Calculated properties

crystal; space group; system; functional; bond length H-Ti (at the defect) [Å]
MgO; Fm-3m; Ti on Mg's site next to interstitial H, charge +1, C3v symmetry; HSE06 at r2SCAN's lattice; 1.540